Simulation summary

compound  space group  system  functional  mean specific surface energy [J/m^2]  mean direction-averaged surface stress (tensile positive) [N/m]
AlPb3Zr5  P6_3/mcm, hexagonal  (10-11)-oriented surface, terminated by Zr2Al over Pb and, on the other side, terminated by Pb over Zr  r2SCAN  1.60  1.3
Al8CaFe4  I4/mmm, tetragonal  (110)-oriented surface, terminated by CaFe2 over 2 Al and, on the other side, terminated by 2 Al over 2 Al and 2 Fe  r2SCAN  1.74  0.7